| crystal | symmetry | case | functional | ionization potential (IP) [eV] |
|---|---|---|---|---|
| Si2CGe | P3m1 | (11-20) surface, 3.4 Å film | r²SCAN | 5.0 |